DFT results

Compound	Case	Functional	Remark	Result
amorphous Ga2O3	O atom (bonded to 3 Ga; 3.13 Å from the defect) at an O vacancy with one H 2.5 Å away (charge -1; as H on metal; the missing O was bonded to 3 Ga; the metals nearest to the vacant site are Ga at 1.1 Å, Ga at 1.6 Å, Ga at 2.5 Å, Ga at 3.1 Å and Ga at 3.4 Å)	r2SCAN meta-GGA	such values missed their lab check; a learned potential made the glass; metals trap two of the electrons	C_Q(¹⁷O) 6.16 MHz; asymmetry parameter η of the electric field gradient tensor 0.42
amorphous 10:1:1 indium-gallium-zinc oxide	O atom (bonded to 2 In and 1 Ga at 1.92 to 2.13 Å), quenched, defect-free, sample ID 6	r2SCAN with semicore states	such values missed their lab check; a learned potential made the glass; the sign means little, as η is near 1	C_Q(¹⁷O) 4.33 MHz